{"compound": "substrate-free HfO2 film 5 cation layers thick, cut parallel to the (111) plane of the monoclinic P21/c crystal", "system": "2 O replaced by 2 F apiece on each surface per 49 Å² cell", "method": "LDA on r²SCAN+rVV10 geometries", "remark": "not checked against measurements", "surface energy (mean of both faces, relative to the crystal and free HF and H2O at 0 K) [J m-2]": 0.17, "energy with respect to the bulk monoclinic (P21/c) phase and isolated HF and H2O molecules at 0 K [meV per cation]": 51.4, "E_sub per substitution of 2 F for one O on the pristine slab, using HF and producing H2O (negative when energetically favoured) [eV]": -2.236, "absolute electrostatic potential energy difference between the vacuum regions on either side of the slab [eV]": 0.00}
{"compound": "vacuum-separated Hf0.5Zr0.5O2 (001) slab containing 12 cation planes and constructed from the non-centrosymmetric orthorhombic structure (space group Pca2_1)", "system": "spontaneous polarization along c, Hf/Zr/Hf/Zr plane sequence, 2 H2O/26 Å² adsorbed on each face, 1 H⁺/26 Å² shifted from the + face to the − face", "method": "r²SCAN+rVV10", "remark": "not checked against measurements", "mean cation Bader charge QB in cation layer 1 from the positively polarised surface [e]": 2.68, "mean cation Bader charge QB in cation layer 2 from the positively polarised surface [e]": 2.67, "mean cation Bader charge QB in cation layer 3 from the positively polarised surface [e]": 2.67, "mean cation Bader charge QB in cation layer 4 from the positively polarised surface [e]": 2.67, "mean cation Bader charge QB in cation layer 5 from the positively polarised surface [e]": 2.67, "mean cation Bader charge QB in cation layer 6 from the positively polarised surface [e]": 2.67}
{"compound": "underdense amorphous InGaZnO4 of density 5.24 g/cm³", "system": "Zn atom (bonded to 3 O; 3.05 Å from the defect) at an O vacancy (charge +2; the missing O was bonded to 1 Ga and 2 Zn; nearest metals Zn at 2.1 Å, Zn at 3.1 Å, Zn at 3.3 Å, Zn at 3.4 Å and In at 3.4 Å)", "method": "r²SCAN", "remark": "such values missed their lab check; a learned potential made the glass; includes a lasting rearrangement of the glass", "nuclear quadrupole coupling constant C_Q of ⁶⁷Zn [MHz]": -50.9, "EFG asymmetry parameter η": 0.79}
{"compound": "vacant O site in amorphous In–Ga–Zn oxide (In:Ga:Zn = 5:1:6)", "system": "model 5 (162 atoms/cell)", "method": "HISS + transition-state theory with r²SCAN prefactors", "remark": "a learned potential made the glass; not checked against measurements", "Ea of defect diffusion in charge state +2, 100–400 °C [eV]": 1.19, "log10 of the diffusion prefactor in cm²/s (charge +2, 100 to 400 °C)": -0.7}